Simulation summary

| compound | system | theory | length of the newly formed Zn–O bond in the product [angstrom] |
|---|---|---|---|
| α-Al2O3(0001) bearing 15.3 bridging OH per nm² (hydroxylated) | reaction O-H* + ZnMe2 → O-ZnMe* + CH4 (first ligand exchange), calculated in a cell of 1.37 square nanometers | r2SCAN+rVV10 | 1.86 |
| AlN(10-10) with OH and H coadsorbed on all surface Al and N sites, respectively (one per site) | reaction O-H* + ZnEt2 → O-ZnEt* + C2H6 (first ligand exchange), calculated in a cell of 0.93 square nanometers | r2SCAN+rVV10 | 1.82 |